Formula  Symmetry  Method  m_e* [mₑ]
Cs2MgBr2Cl2  I4/mmm  HSE06  0.39